## Li₄SeO₅ (C2/c, #15)
DFT-r2SCAN results
formation energy: -1.73 eV per atom

## Nb3C2As (P63/mmc)
DFT-r2SCAN results
nearest neighbours (Nb–C): 2.19 Å
nearest neighbours (Nb–As): 2.68 Å

## IrRhSrGe₂ (P4/nmm, #129)
DFT-r2SCAN results
formation energy: -0.72 eV per atom

## ordered TiFeNiGa₀.₅Al₀.₅ (P-4m2, #115)
DFT-r2SCAN results
electrons per atom (filled shells, Ti 3d): 2.9
band centre from the Fermi level (filled shells, Ti 3d): -2.26 eV
electrons per atom (filled shells, Fe 3d): 7.0
band centre from the Fermi level (filled shells, Fe 3d): -1.67 eV
electrons per atom (filled shells, Ni 3d): 8.8
band centre from the Fermi level (filled shells, Ni 3d): -2.55 eV

## Al₂InCsBr₈ (R-3, #148)
r2SCAN+rVV10 results
quadrupole coupling size (In): 0.224 MHz
highest NQR line (In): 0.037 MHz
field gradient Vzz (Al): -0.25 ×10²¹ V/m²
field gradient's asymmetry (Al): 0.00
quadrupole coupling size (Al): 0.873 MHz
highest NQR line (Al): 0.262 MHz

## NbSrCsO₄ (P2₁/m, #11)
DFT-r2SCAN results
r2SCAN gap without the coupling: 4.78 eV

## Ga₄PtPdSc₂ (Amm2, #38)
DFT-r2SCAN results
electrons per atom (filled shells, Sc 3d): 1.8
band centre from the Fermi level (filled shells, Sc 3d): -2.04 eV
electrons per atom (filled shells, Pd 4d): 9.2
band centre from the Fermi level (filled shells, Pd 4d): -3.80 eV
electrons per atom (filled shells, Pt 5d): 8.9
band centre from the Fermi level (filled shells, Pt 5d): -3.94 eV

## VZnF₆ (P-1, #2)
r2SCAN+U results
gap slope with pressure: -41.5 meV/GPa
calculated gap slope with log volume: 0.95 eV
calculated least direct gap slope with log volume: 0.11 eV
log moment slope with log volume: 0.00
hydrostatic bulk modulus: 22.9 GPa

## Cu₄PdY (P-6m2, #187)
DFT-r2SCAN results
remark: metallic, and in good metals electrons carry most of the heat
bulk over shear modulus: 2.84
longitudinal sound speed: 4.82 km/s
transverse sound speed: 2.36 km/s
mean sound speed: 2.65 km/s
Debye temperature: 318 K
minimum lattice thermal conductivity: 0.86 W/(m K)

## CuSc₃C₄ (Immm, #71)
DFT-r2SCAN results
electrons per atom (filled shells, Sc 3d): 1.8
band centre from the Fermi level (filled shells, Sc 3d): -2.96 eV
electrons per atom (filled shells, Cu 3d): 9.5
band centre from the Fermi level (filled shells, Cu 3d): -3.56 eV
electrons per atom (filled shells, C 2p): 3.4
band centre from the Fermi level (filled shells, C 2p): -4.59 eV

## Y₆Si₂SbTe₃ (C2/m, #12)
r2SCAN+rVV10 results
interband ε2 (0.5 eV): 0.48
interband ε2 (0.75 eV): 0.30
interband ε2 (1 eV): 1.4
interband ε2 (1.25 eV): 7.0
interband ε2 (1.5 eV): 12
interband ε2 (2 eV): 10

## Sn₄Co₄Sr₃ (I-43m, #217)
DFT-r2SCAN results
mean Bader basin volume (Sr): 20.1 Å³
mean Bader basin volume (Co): 16.1 Å³
mean Bader basin volume (Sn): 32.5 Å³

## BiSnSc₄Te₂ (P2/m, #10)
r2SCAN+rVV10 results
permittivity at 633 nm (ε1): 5.3
permittivity at 633 nm (ε2): 13

## Zn₂Rh₃Co (P4/mmm, #123)
DFT-r2SCAN results
interband ε2 (3 eV): 12
interband ε2 (5 eV): 5.0

## Cs3NaCr2Cl9 (P-3m1)
r2SCAN+U+rVV10 shifted to the HSE06 gap results
calculated onset above band gap: 0.01 eV
onset of direct absorption at 10 per μm: 0.67 eV
direct absorption at 589 nm: 0.60 per μm
efficiency of an ideal solar cell 0.5 μm thick by direct absorption: 12.5 %

## C₁₂H₁₁I₂N₂ORh (P-1, #2)
r2SCAN+rVV10 results
energy above hull: 212 meV/atom
cohesive energy: 4.92 eV/atom
density: 2.56 g/cm³
formation energy with spin-orbit coupling: -0.115 eV/atom

## SnCrS₂ (Cm, #8)
r2SCAN+rVV10 results
volume: 20.2 Å³ per atom

## ScHfZr2O (P4/mmm)
DFT-r2SCAN results
states at Fermi level with spin-orbit coupling: 0.96 per eV per atom
cohesive energy with spin-orbit coupling: 6.02 eV/atom

## Bi₃Ca₉N₂ (P-3m1, #164)
r2SCAN+rVV10 results
absorption of a small sphere in water (400 to 700 nm): 8.2 μm²/μm³
absorption of a small sphere in water (700 to 1350 nm): 5.8 μm²/μm³

## Mn₂O₃F (C2, #5)
r2SCAN+U results
nearest neighbours (Mn–O): 1.85 Å
nearest neighbours (Mn–F): 1.95 Å

## Ag₅PO₄Te (P4/nmm, #129)
DFT-r2SCAN results
field gradient Vzz (Te): 12.3 ×10²¹ V/m²
field gradient's asymmetry (Te): 0.00

## GaRu₄Mn₃ (Pmmm, #47)
DFT-r2SCAN results
states at the Fermi level per eV per atom of its element (Mn 3d): 0.35
states at the Fermi level per eV per atom of its element (Ru 4d): 0.70
states at the Fermi level per eV per atom of its element (Ga 4s): 0.024
states at the Fermi level per eV per atom of its element (Ga 4p): 0.16

## Zn₃AuHf (Pnma, #62)
DFT-r2SCAN results
states at the Fermi level: 0.38 per eV per atom

## InBa₆I₅ (C2/m, #12)
r2SCAN+rVV10 results
electrons per atom (filled shells, I 5p): 5.7
band centre from the Fermi level (filled shells, I 5p): -5.50 eV

## Cu2Au5Zn5 (C2/m)
DFT-r2SCAN results
resistivity times mean free path along worst axis: 11.4 ×10⁻¹⁶ Ω m²

## CuCa₂NSe (P4/mmm, #123)
DFT-HSE06 results
calculated least direct gap: 2.30 eV
calculated band gap with spin-orbit coupling: 1.43 eV

## Ru₂MgLa₆ (C2/m, #12)
DFT-r2SCAN results
states at the Fermi level per eV per atom of its element (La 5d): 0.57
states at the Fermi level per eV per atom of its element (La 4f): 0.066
states at the Fermi level per eV per atom of its element (Ru 4d): 0.27

## Pu₂PaCs₃Se₆ (C2/m, #12)
r2SCAN+rVV10 results
magnetic moment: 1.00 μB per atom

## Ti₂SbTe₂ (R-3m, #166)
r2SCAN+rVV10 results
quadrupole coupling size (Sb): 71.0 MHz
highest NQR line (Sb): 21.3 MHz
field gradient Vzz (Te): -5.41 ×10²¹ V/m²
field gradient's asymmetry (Te): 0.00

## TaRb₂OCl₅ (I4mm, #107)
r2SCAN+rVV10 results
mean Bader basin volume (Rb): 27.4 Å³
mean Bader basin volume (Ta): 10.7 Å³
mean Bader basin volume (O): 21.0 Å³
mean Bader basin volume (Cl): 30.0 Å³

## AmB₄O₇ (Pmn2₁, #31)
DFT-r2SCAN results
mean Bader charge (Am): 1.64 e
mean Bader charge (B): 2.44 e
mean Bader charge (O): -1.63 e

## ScTa2Ru5B2 (Cmmm)
DFT-r2SCAN results
plasma frequency: 2.49 eV
rms Fermi velocity: 3.07 ×10⁵ m/s
resistivity times mean free path: 26.4 ×10⁻¹⁶ Ω m²
lowest plasma frequency: 2.23 eV
highest plasma frequency: 2.90 eV
resistivity times mean free path along best axis: 19.0 ×10⁻¹⁶ Ω m²